Simulation summary

Within WC, a Ni-for-Co substitution in SrCo2Ga3 (#63) (1 of 8 replaced) is found to have a density of states N(E) averaged over approximately EF ± 0.4 eV of 0.695 states/eV per atom.
A Cd-for-In substitution in In2Si2O7 (#227) (1 of 8 replaced) was studied in PBEsol, where its total magnetic moment per cell equals 1 Bohr magnetons and its max. atomic spin moment ms equals 0.092 Bohr magnetons.
Within BEEF-vdW, a neutral Si vacancy defect in Cr2Si2O7 (#12) (33 atoms per supercell) (remark: not the ground state) is found to have a total magnetic moment per cell of 14 Bohr magnetons and a max. atomic spin moment ms of 2.691 Bohr magnetons.
Within MACE-MPA-0 (machine-learned potential), TiSiO4 (#109) is found to have a heat of formation of -2.92 eV atom⁻¹.